GaAl3P4 (space group P-43m), Re on Ga's site, an ordered alloy | DFT-r2SCAN (remark: the spin is unsure) | local moment on the Re atom (charge -1, in its PAW sphere) 0.43 μB